DFT results

We ran r²SCAN with HSE06 band edges on Zn vacancy in α-BaZn2As2 (Pnma) (site 4c at 0.1 0.25 0.05, in the growth that favours it most) and found that its formation energy with Fermi level at valence band top (charge 0) is 0.96 eV, its formation energy with Fermi level at valence band top (charge -1) is 0.97 eV and its formation energy with Fermi level at valence band top (charge -2) is 1.00 eV.

We ran DFT (r2SCAN) on a self-trapped hole in CsY(SeO4)2 (P-3m1) (remark: The perfect crystal gains by a distortion that a defect or a carrier set off in another calculation, so it is probably unstable at 0 K, and these numbers are for the undistorted form) and found that its trapping energy is 1.25 eV, its level above valence band is 2.85 eV, its distortion energy is 1.60 eV and its hopping barrier is 0.36 eV.